DFT (LDA) predicts that Pb2GeSiO8 (C2/m) has a mean distance between the lead site and the 6 closest atoms of 2.131 Å.